Compound & Case & Theory & Remark & Si 2p3/2 XPS binding energy referred to the vacuum level of the surface before adsorption and calibrated to a single measured peak [eV] & Si 2p3/2 chemical shift referenced to the substrate's own Si 2p3/2 line [eV] & Initial-state Si 2p3/2 chemical shift referenced to the substrate signal [eV] & Screening component of the substrate-referenced silicon 2p3/2 binding-energy shift [eV] \\
\hline
bare Si(100), with buckled dimers (p(2×2)) & Si atom (in C3H9Si; bonded to 3 C, and to Si of the surface) of reacted SiMe3(OH) (split into C3H9Si (on Si) and OH (on Si)), coverage 0.85 per nm² & r2SCAN ΔSCF on r2SCAN+rVV10 geometries & its lab check passed, but had no case like this; other products may be lower & 104.83 & 0.58 & -0.50 & 1.08 \\